crystal & space group & theory & result & measured \\
\hline
CaGeO2(O2) & P2/c & r²SCAN & ρ 3.56 g/cm3; formation energy with respect to competing phases 239 meV per atom; cohesive energy per atom 4.77 eV/atom & - \\
Co$_2$ZrSe$_3$ & C2/m, monoclinic & r2SCAN+rVV10 & ρ 5.84 g/cm3; formation energy with respect to competing phases 64 meV per atom; cohesive energy per atom 4.83 eV/atom; total density of states (TDOS) at E$_F$ 0.35 per eV per atom & - \\
SrZnS$_2$ & Pca2$_1$, orthorhombic & r²SCAN & ρ 3.76 g/cm3; formation energy with respect to competing phases 44 meV per atom; cohesive energy per atom 3.97 eV/atom & - \\
MgBeH4 & Pnma & r²SCAN & ρ 1.05 g/cm3; formation energy with respect to competing phases 26 meV per atom; cohesive energy per atom 2.63 eV/atom & - \\
La$_4$Zn$_5$P & P2$_1$/m, monoclinic & r²SCAN & ρ 6.15 g/cm3; formation energy with respect to competing phases 34 meV per atom; cohesive energy per atom 3.28 eV/atom; total density of states (TDOS) at E$_F$ 0.85 per eV per atom & - \\
Li$_2$CdGeSe$_4$ & Pmn2$_1$, orthorhombic & r2SCAN+rVV10 & ρ 4.39 g/cm3; formation energy with respect to competing phases -22 meV per atom; cohesive energy per atom 3.30 eV/atom & Li2CdGeSe4 (orthorhombic): density 4.357 g/cm³ (calculated from X-ray cell) \\
NiPd$_2$F$_6$ & P2$_1$/c, monoclinic & r2SCAN+U+rVV10 & ρ 5.61 g/cm3; formation energy with respect to competing phases 21 meV per atom & - \\
CoGe & C2/m, monoclinic & r²SCAN & ρ 8.08 g/cm3; cohesive energy per atom 4.25 eV/atom & CoGe (Ni3Sn4 type, C2/m): density 8.24 g/cm³ (pycnometric) \\
TaB$_6$ & P$\bar{3}$m1, trigonal & r²SCAN & ρ 7.29 g/cm3; formation energy with respect to competing phases 208 meV per atom; cohesive energy per atom 6.58 eV/atom; total density of states (TDOS) at E$_F$ 0.16 per eV per atom & - \\
HfMoO$_4$ & I4$_1$/a, tetragonal & r2SCAN+U & ρ 8.96 g/cm3; formation energy with respect to competing phases 49 meV per atom & - \\
LaBiZnO$_4$ & P$\bar{4}$2$_1$m, tetragonal & r2SCAN+rVV10 & ρ 7.44 g/cm3; formation energy with respect to competing phases 70 meV per atom; cohesive energy per atom 5.09 eV/atom & - \\
Nb$_2$PdSn$_2$ & P6$_3$/mmc, hexagonal & r²SCAN & ρ 8.90 g/cm3; formation energy with respect to competing phases 275 meV per atom; cohesive energy per atom 4.75 eV/atom; total density of states (TDOS) at E$_F$ 0.61 per eV per atom & - \\
Cd$_7$CoCr$_{22}$S$_{40}$ & C2, monoclinic & r²SCAN & ρ 4.09 g/cm3; formation energy with respect to competing phases 10 meV per atom; cohesive energy per atom 3.96 eV/atom & - \\
Cu6In & P3m1 & r²SCAN & ρ 9.01 g/cm3; formation energy with respect to competing phases 18 meV per atom; cohesive energy per atom 3.68 eV/atom; total density of states (TDOS) at E$_F$ 0.29 per eV per atom & - \\
V2NiCuSi2 & Pmn21 & r²SCAN & ρ 6.27 g/cm3; formation energy with respect to competing phases 37 meV per atom; cohesive energy per atom 5.00 eV/atom; total density of states (TDOS) at E$_F$ 0.51 per eV per atom & - \\
La$_2$Ni$_2$Se$_5$ & P4/mmm, tetragonal & r2SCAN+rVV10 & ρ 6.84 g/cm3; formation energy with respect to competing phases 368 meV per atom; cohesive energy per atom 4.63 eV/atom; total density of states (TDOS) at E$_F$ 0.51 per eV per atom & - \\